BaNp4O12 (C2/m) by r2SCAN+U => nearest-neighbour bond length d(Np–O) 1.90 Å, nearest-neighbour bond length d(Ba–O) 2.81 Å
CeNa$_{2}$Pb$_{3}$Se$_{6}$ (C2/m) by r2SCAN+rVV10 => nearest-neighbour bond length d(Ce–Se) 2.85 Å, nearest-neighbour bond length d(Na–Se) 2.99 Å, nearest-neighbour bond length d(Pb–Se) 2.99 Å
La$_5$AuGe$_3$ (lanthanum gold germanide) (P$\bar{6}$2m) by r2SCAN meta-GGA => nearest-neighbour Au–Au distance 3.01 Å, nearest-neighbour bond length d(La–Au) 3.08 Å, nearest-neighbour bond length d(La–Ge) 3.13 Å, nearest-neighbour La–La distance 3.17 Å
Sr$_2$Rh$_2$Ge (strontium rhodium germanide) (C2/c) by r2SCAN meta-GGA => nearest-neighbour bond length d(Rh–Ge) 2.49 Å, nearest-neighbour bond length d(Sr–Rh) 3.13 Å
NH$_6$VP$_2$O$_6$ (Cmc2$_1$) by r2SCAN+U+rVV10 => nearest-neighbour bond length d(N–H) 1.02 Å, nearest-neighbour bond length d(H–P) 1.39 Å, nearest-neighbour bond length d(P–O) 1.52 Å, nearest-neighbour bond length d(V–O) 1.98 Å
YbNiGe (ytterbium nickel germanide) (Pnma) by r2SCAN meta-GGA => nearest-neighbour bond length d(Ni–Ge) 2.44 Å, nearest-neighbour bond length d(Yb–Ni) 2.88 Å
PaDyN$_2$Se (I4mm) by r2SCAN meta-GGA => nearest-neighbour bond length d(Pa–N) 2.17 Å, nearest-neighbour bond length d(Dy–N) 2.29 Å, nearest-neighbour bond length d(Dy–Se) 3.34 Å
Cs$_4$OBr$_2$ (I4/mmm) by r2SCAN+rVV10 => nearest-neighbour bond length d(Cs–O) 2.77 Å, nearest-neighbour bond length d(Cs–Br) 3.71 Å
Ti$_3$NbFe$_8$ intermetallic (R3m) by r2SCAN meta-GGA => nearest-neighbour Fe–Fe distance 2.42 Å, nearest-neighbour bond length d(Ti–Fe) 2.82 Å, nearest-neighbour bond length d(Nb–Fe) 2.83 Å
Au$_2$Rb$_6$ICl$_3$ (C2/m) by r2SCAN+rVV10 => nearest-neighbour bond length d(Rb–Cl) 3.25 Å, nearest-neighbour bond length d(Rb–Au) 3.43 Å, nearest-neighbour bond length d(Rb–I) 3.54 Å
Zr6Cu5Ga (Immm) by r2SCAN meta-GGA => nearest-neighbour bond length d(Zr–Cu) 2.79 Å, nearest-neighbour bond length d(Zr–Ga) 2.86 Å
SrIrF$_6$ (strontium iridium fluoride) (C2/m) by r2SCAN meta-GGA => nearest-neighbour bond length d(Ir–F) 1.92 Å, nearest-neighbour bond length d(Sr–F) 2.61 Å
LaNiIn$_3$ intermetallic (I4mm) by r2SCAN meta-GGA => nearest-neighbour bond length d(Ni–In) 2.47 Å, nearest-neighbour bond length d(La–In) 3.38 Å
HfCo6Si6 (P6/mmm) by r2SCAN meta-GGA => nearest-neighbour bond length d(Co–Si) 2.33 Å, nearest-neighbour Si–Si distance 2.33 Å, nearest-neighbour bond length d(Hf–Si) 2.57 Å
dufrenoysite Pb$_2$As$_2$S$_5$ by r2SCAN meta-GGA => nearest-neighbour bond length d(As–S) 2.18 Å, nearest-neighbour bond length d(Pb–S) 2.70 Å
LaRhSn2 (Cmcm) by r2SCAN meta-GGA => nearest-neighbour bond length d(Rh–Sn) 2.55 Å, nearest-neighbour bond length d(La–Sn) 3.46 Å
MgZrAu$_4$ intermetallic (C2/m) by r2SCAN meta-GGA => nearest-neighbour Au–Au distance 2.86 Å, nearest-neighbour bond length d(Mg–Au) 2.86 Å, nearest-neighbour bond length d(Zr–Au) 2.88 Å
Pt (R$\bar{3}$m) by r2SCAN meta-GGA => nearest-neighbour Pt–Pt distance 2.75 Å
NaCdZr$_2$F$_{11}$ (sodium cadmium zirconium fluoride) (C2/m) by r2SCAN meta-GGA => nearest-neighbour bond length d(Zr–F) 1.96 Å, nearest-neighbour bond length d(Cd–F) 2.21 Å, nearest-neighbour bond length d(Na–F) 2.23 Å
Y2Cu3Zn4 (Fmmm) by r2SCAN meta-GGA => nearest-neighbour Cu–Cu distance 2.53 Å, nearest-neighbour bond length d(Cu–Zn) 2.58 Å, nearest-neighbour bond length d(Y–Zn) 2.97 Å
ZrHSeCl (R3m) by r2SCAN+rVV10 => nearest-neighbour bond length d(Zr–H) 2.05 Å, nearest-neighbour bond length d(H–Cl) 2.67 Å, nearest-neighbour bond length d(Zr–Se) 2.69 Å
C22H30CdCl2N10O6S2 (P-1) by r2SCAN+rVV10 => nearest-neighbour bond length d(N–H) 1.02 Å, nearest-neighbour bond length d(C–H) 1.08 Å, nearest-neighbour bond length d(O–N) 1.23 Å, nearest-neighbour bond length d(C–O) 1.24 Å, nearest-neighbour bond length d(C–N) 1.29 Å, nearest-neighbour C–C distance 1.38 Å
Zr3Co2CuAl3 (P-62m) by r2SCAN meta-GGA => nearest-neighbour bond length d(Cu–Al) 2.47 Å, nearest-neighbour bond length d(Co–Al) 2.66 Å, nearest-neighbour bond length d(Zr–Co) 2.72 Å
Ta$_2$NbC$_2$ (tantalum niobium carbide) (C2/c) by r2SCAN meta-GGA => nearest-neighbour bond length d(Ta–C) 2.13 Å, nearest-neighbour bond length d(Nb–C) 2.15 Å